DFT results

compound & symmetry & theory & optical absorption per unit volume of a small spherical particle in water between 400 and 700 nm [μm²/μm³] & optical absorption per unit volume of a small spherical particle in water between 700 and 1350 nm [μm²/μm³] \\
\hline
CaCuF6 & R-3m & DFT (r2SCAN) & 21 & 8.8 \\